Computed values

Task: estimate the r2SCAN meta-GGA result for the (10-11) surface of 6H-BaFeO3 (space group P63/mmc) (remark: on (10−11), next to Fe and O).
Answer: barrier to splitting adsorbed H2 in r2SCAN 0.88 eV, barrier to splitting gaseous H2 in r2SCAN 0.804 eV and transition-state energy for splitting H2 in r2SCAN 0.80 eV

Task: estimate the r2SCAN meta-GGA result for the (101) surface plane of Tl₂TiO₃ (space group Pnma) (remark: on (101), nearest to O and Tl).
Answer: barrier to splitting adsorbed H2 in r2SCAN 0.88 eV, barrier to splitting gaseous H2 in r2SCAN 0.792 eV and transition-state energy for splitting H2 in r2SCAN 0.79 eV

Task: estimate the r2SCAN meta-GGA result for the (110) surface plane of alpha-WSi₂ (remark: on (110), next to W).
Answer: barrier to splitting adsorbed H2 in r2SCAN 0.08 eV, energy of H2's fragments side by side in r2SCAN -0.70 eV and transition-state energy for splitting H2 in r2SCAN -0.66 eV

Task: estimate the r2SCAN meta-GGA result for the (001) surface plane of LaNbO₄ (space group I4₁/a) (remark: on (001), nearest to O).
Answer: barrier to splitting adsorbed H2 in r2SCAN 1.36 eV, barrier to splitting gaseous H2 in r2SCAN 1.252 eV and transition-state energy for splitting H2 in r2SCAN 1.25 eV

Q: What does r2SCAN meta-GGA give for the (11-2) surface plane of CdNiAlO₄ (space group C2/c) (remark: on (11−2), next to Cd and O)?
A: The barrier to splitting adsorbed H2 in r2SCAN is 0.46 eV, the barrier to splitting gaseous H2 in r2SCAN is 0.32 eV and the transition-state energy for splitting H2 in r2SCAN is 0.32 eV.

Q: What does r2SCAN meta-GGA give for the (211) surface plane of YPd₂O₄ (space group I4₁/a) (remark: on (211), next to O and Pd)?
A: The barrier to splitting adsorbed H2 in r2SCAN is 0.14 eV, the energy of H2's fragments side by side in r2SCAN is -1.52 eV and the transition-state energy for splitting H2 in r2SCAN is -0.61 eV.

Task: estimate the r2SCAN meta-GGA result for the (10-11) surface plane of SrGa₂ (space group P6/mmm) (remark: on (10−11), next to Ga and Sr).
Answer: barrier to splitting adsorbed H2 in r2SCAN 0.14 eV, barrier to splitting gaseous H2 in r2SCAN 0.054 eV, energy of H2's fragments side by side in r2SCAN -0.81 eV and transition-state energy for splitting H2 in r2SCAN 0.05 eV

Q: What does r2SCAN meta-GGA give for the (110) surface of zinc-blende AlP (space group F-43m) (remark: on (110), nearest to Al and P)?
A: The barrier to splitting adsorbed H2 in r2SCAN is 0.74 eV, the barrier to splitting gaseous H2 in r2SCAN is 0.655 eV and the transition-state energy for splitting H2 in r2SCAN is 0.65 eV.

Task: estimate the r2SCAN meta-GGA result for the (103) surface of Y2BiO2 (space group I4/mmm) (remark: on (103), next to O and Y).
Answer: barrier to splitting adsorbed H2 in r2SCAN 0.83 eV, barrier to splitting gaseous H2 in r2SCAN 0.72 eV, energy of H2's fragments side by side in r2SCAN 0.37 eV and transition-state energy for splitting H2 in r2SCAN 0.72 eV

Q: What does r2SCAN meta-GGA give for the (01-18) surface plane of PrYMg₆ (space group R-3m) (remark: on (01−18), nearest to Y)?
A: The barrier to splitting adsorbed H2 in r2SCAN is 0.10 eV and the transition-state energy for splitting H2 in r2SCAN is -0.15 eV.

Task: estimate the r2SCAN meta-GGA result for the (110) surface of HfZrC2 (space group P4/mmm) (remark: on (110), next to C and Hf).
Answer: barrier to splitting adsorbed H2 in r2SCAN 0.58 eV, barrier to splitting gaseous H2 in r2SCAN 0.45 eV and transition-state energy for splitting H2 in r2SCAN 0.45 eV

Q: What does r2SCAN meta-GGA give for the (0001) surface plane of Ba₂Cu₂Ga (space group R-3m) (remark: on (0001), next to Ba)?
A: The barrier to splitting adsorbed H2 in r2SCAN is 0.06 eV, the energy of H2's fragments side by side in r2SCAN is -1.40 eV and the transition-state energy for splitting H2 in r2SCAN is -0.05 eV.

Task: estimate the r2SCAN meta-GGA result for the (11-20) surface plane of 10H-ZnS (remark: on (11−20), next to S and Zn).
Answer: barrier to splitting adsorbed H2 in r2SCAN 1.13 eV, barrier to splitting gaseous H2 in r2SCAN 1.066 eV, energy of H2's fragments side by side in r2SCAN 0.84 eV and transition-state energy for splitting H2 in r2SCAN 1.07 eV

Task: estimate the r2SCAN meta-GGA result for the (10-110) surface plane of Ti₅CO₂N₂ (space group R-3m) (remark: on (1 0 −1 10), next to C and Ti).
Answer: barrier to splitting adsorbed H2 in r2SCAN 0.43 eV, barrier to splitting gaseous H2 in r2SCAN 0.23 eV, energy of H2's fragments side by side in r2SCAN 0.04 eV and transition-state energy for splitting H2 in r2SCAN 0.23 eV

Task: estimate the r2SCAN meta-GGA result for the (110) surface plane of Mg₂CdTeSe₂ (space group Cmc2₁) (remark: on (110), next to Cd and Se).
Answer: barrier to splitting adsorbed H2 in r2SCAN 1.55 eV, barrier to splitting gaseous H2 in r2SCAN 1.45 eV, energy of H2's fragments side by side in r2SCAN 1.33 eV and transition-state energy for splitting H2 in r2SCAN 1.45 eV

Task: estimate the r2SCAN meta-GGA result for the (001) surface of Sc5SiTe4 (space group I4/m) (remark: on (001), next to Sc and Si).
Answer: barrier to splitting adsorbed H2 in r2SCAN 0.62 eV, barrier to splitting gaseous H2 in r2SCAN 0.41 eV, energy of H2's fragments side by side in r2SCAN 0.12 eV and transition-state energy for splitting H2 in r2SCAN 0.41 eV

Task: estimate the r2SCAN meta-GGA result for the (010) surface of Ag2CdSnSe3S (space group Cm) (remark: on (010), next to Cd and Se).
Answer: barrier to splitting adsorbed H2 in r2SCAN 0.97 eV, barrier to splitting gaseous H2 in r2SCAN 0.888 eV and transition-state energy for splitting H2 in r2SCAN 0.89 eV

Task: estimate the r2SCAN meta-GGA result for the (311) surface of BiNi2O4 (space group Fd-3m) (remark: on (311), next to Ni and O).
Answer: barrier to splitting adsorbed H2 in r2SCAN 0.58 eV, barrier to splitting gaseous H2 in r2SCAN 0.432 eV and transition-state energy for splitting H2 in r2SCAN 0.43 eV

Task: estimate the r2SCAN meta-GGA result for the (130) surface of LaGeBi (space group Cmcm) (remark: on (130), next to Ge and La).
Answer: barrier to splitting adsorbed H2 in r2SCAN 0.18 eV, energy of H2's fragments side by side in r2SCAN -0.42 eV and transition-state energy for splitting H2 in r2SCAN -0.03 eV

Task: estimate the r2SCAN meta-GGA result for the (100) surface plane of CuAl₂O₄ (space group Fd-3m) (remark: on (100), nearest to Cu and O).
Answer: barrier to splitting adsorbed H2 in r2SCAN 0.65 eV, barrier to splitting gaseous H2 in r2SCAN 0.57 eV and transition-state energy for splitting H2 in r2SCAN 0.57 eV

Q: What does r2SCAN meta-GGA give for the (102) surface of ZnGa2SiAs4 (space group I-42m) (remark: on (102), next to As and Ga)?
A: The barrier to splitting adsorbed H2 in r2SCAN is 0.59 eV, the barrier to splitting gaseous H2 in r2SCAN is 0.543 eV, the energy of H2's fragments side by side in r2SCAN is -0.33 eV and the transition-state energy for splitting H2 in r2SCAN is 0.54 eV.

Task: estimate the r2SCAN meta-GGA result for the (101) surface plane of Sc₁₁Ge₁₀ (space group I4/mmm) (remark: on the ScGe side of (101), next to Sc).
Answer: barrier to splitting adsorbed H2 in r2SCAN 0.14 eV, energy of H2's fragments side by side in r2SCAN -1.45 eV and transition-state energy for splitting H2 in r2SCAN -0.17 eV

Task: estimate the r2SCAN meta-GGA result for the (11-20) surface plane of rhombohedral LaAlO₃ (space group R-3c) (remark: on (11−20), nearest to Al and O).
Answer: barrier to splitting adsorbed H2 in r2SCAN 0.54 eV, barrier to splitting gaseous H2 in r2SCAN 0.444 eV, energy of H2's fragments side by side in r2SCAN -0.43 eV and transition-state energy for splitting H2 in r2SCAN 0.44 eV

Task: estimate the r2SCAN meta-GGA result for the (100) surface of Gd4SiS3 (space group I4/mmm) (remark: on (100), next to Gd and Si).
Answer: barrier to splitting adsorbed H2 in r2SCAN 0.63 eV, barrier to splitting gaseous H2 in r2SCAN 0.434 eV, energy of H2's fragments side by side in r2SCAN 0.24 eV and transition-state energy for splitting H2 in r2SCAN 0.43 eV

Task: estimate the r2SCAN meta-GGA result for the (001) surface plane of Ruddlesden–Popper Sr₃Ti₂O₇ (remark: on (001), next to O and Sr).
Answer: barrier to splitting adsorbed H2 in r2SCAN 0.30 eV, energy of H2's fragments side by side in r2SCAN 0.19 eV and transition-state energy for splitting H2 in r2SCAN 0.22 eV

Task: estimate the r2SCAN meta-GGA result for the (0001) surface plane of Zr₄Al₂S (space group R-3m) (remark: on (0001), next to Zr).
Answer: barrier to splitting adsorbed H2 in r2SCAN 0.02 eV, transition-state energy for splitting H2 in r2SCAN -0.13 eV and energy of H2's fragments side by side in r2SCAN -1.63 eV

Task: estimate the r2SCAN meta-GGA result for the (11-22) surface plane of Zr₅Sb₃N (space group P6₃/mcm) (remark: on (11−22), next to Zr).
Answer: barrier to splitting adsorbed H2 in r2SCAN 0.17 eV, energy of H2's fragments side by side in r2SCAN -1.25 eV and transition-state energy for splitting H2 in r2SCAN -0.28 eV

Q: What does r2SCAN meta-GGA give for the (10-14) surface of Y2PS (space group R-3m) (remark: on (10−14), next to Y)?
A: The barrier to splitting adsorbed H2 in r2SCAN is 1.57 eV, the barrier to splitting gaseous H2 in r2SCAN is 1.402 eV, the energy of H2's fragments side by side in r2SCAN is 0.93 eV and the transition-state energy for splitting H2 in r2SCAN is 1.40 eV.

Q: What does r2SCAN meta-GGA give for the (11-20) surface plane of CuPt-ordered GaAlAs₂ (remark: on (11−20), next to Al and As)?
A: The barrier to splitting adsorbed H2 in r2SCAN is 0.81 eV, the barrier to splitting gaseous H2 in r2SCAN is 0.751 eV and the energy of H2's fragments side by side in r2SCAN is -0.24 eV.

Q: What does r2SCAN meta-GGA give for the (100) surface plane of pyrite-type MgSe₂ (remark: on (100), next to Se)?
A: The barrier to splitting adsorbed H2 in r2SCAN is 1.39 eV, the barrier to splitting gaseous H2 in r2SCAN is 1.298 eV, the energy of H2's fragments side by side in r2SCAN is 1.08 eV and the transition-state energy for splitting H2 in r2SCAN is 1.30 eV.

Task: estimate the r2SCAN meta-GGA result for the (110) surface plane of La₆Mg₂₂Al (space group Fm-3m) (remark: on the La2Mg10Al side of (110), next to La).
Answer: barrier to splitting adsorbed H2 in r2SCAN 0.09 eV and transition-state energy for splitting H2 in r2SCAN -0.07 eV

Q: What does r2SCAN meta-GGA give for the (01-12) surface plane of Zr₃N₂ (space group R-3c) (remark: on (01−12), next to Zr)?
A: The barrier to splitting adsorbed H2 in r2SCAN is 0.06 eV, the energy of H2's fragments side by side in r2SCAN is -1.54 eV and the transition-state energy for splitting H2 in r2SCAN is -0.34 eV.